Computed values

We ran PBEsol on a CuInP2S6-type monolayer of CuGaP2Se6 in its polar form (the polar form is taken with its dipole pointing up, in an applied vertical field D/ε0, positive upward, atoms held fixed, steps are vacuum above minus below, without the applied field's own drop) (remark: not checked against measurements) and found that its electrostatic potential jump at a displacement field of -2 V/nm is -770.2 mV, its electrostatic potential jump at a displacement field of -1 V/nm is -219.3 mV, its electrostatic potential jump at a displacement field of -0.4 V/nm is 111.5 mV, its electrostatic potential jump at a displacement field of 0 V/nm is 331.8 mV, its electrostatic potential jump at a displacement field of 0.4 V/nm is 552.2 mV and its electrostatic potential jump at a displacement field of 1 V/nm is 882.7 mV.
When a CuInP2S6-type monolayer of CuGaP2S6 in its polar form (the polar form is taken with its dipole pointing up, in an applied vertical field D/ε0, positive upward, atoms held fixed, steps are vacuum above minus below, without the applied field's own drop) is calculated with HSE06 on r2SCAN+rVV10 geometries (remark: not checked against measurements), the electrostatic potential jump at a displacement field of -2 V/nm is -519.3 mV, the electrostatic potential jump at a displacement field of 0 V/nm is 479.2 mV and the electrostatic potential jump at a displacement field of 2 V/nm is 1477.1 mV.